| Crystal | System | Theory | Remark | Isotropic hyperfine constant A_iso of ¹H [MHz] | Principal hyperfine parameter Aii of ¹H (smallest in magnitude) [MHz] | Intermediate-magnitude principal value of the ¹H hyperfine tensor [MHz] | Largest-magnitude principal value of the ¹H hyperfine tensor [MHz] |
|---|---|---|---|---|---|---|---|
| a-GaZnO (Ga:Zn = 1:1) | H atom (neighbours Zn at 1.79 Å (which has 4 O), Zn at 1.90 Å (3 O), Zn at 2.21 Å (4 O); nearest O at 2.42 and 2.47 Å) with the most spin in its sphere at interstitial H (charge 0; as H on metal; nearest metals Zn at 1.8 Å, Zn at 1.9 Å, Zn at 2.2 Å, Zn at 2.6 Å and Zn at 2.8 Å) | r²SCAN | a learned potential made the glass; the structure isn't a minimum in HSE06; this form is never the stable one in HSE06 | 718 | 716 | 717 | 721 |